Simulation summary

Calculations on Cu4Ge2Se3S3 in Pm with DFT-PBEsol yield a calculated band gap of 0.00 eV.

With rVV10, we obtain for Fe3SnS2 in P6_3/mmc a density of states N(E) averaged over approximately E_F ± 0.4 eV of 0.843 states/eV per atom, a spin polarisation of the electronic states near the Fermi level of -48.77 %, a maximum local spin moment of 2.811 Bohr magnetons, a magnetocrystalline anisotropy K per atom (K > 0 for an easy axis) of -0.082 meV/atom, a magnetocrystalline anisotropy constant K (K > 0 for an easy axis) of -0.735 MJ/m³ and an orbital part of the moment on the most strongly magnetic element of 0.069 Bohr magnetons.

With DFT-PBEsol, we obtain for MgCu2SiS4 in Pmn21 a m_e* of 0.23 mₑ.

Calculations on Mg2Cd2TeSe3 in Pm with DFT-PBEsol yield an average volume per atom of 28.6 Å3/atom.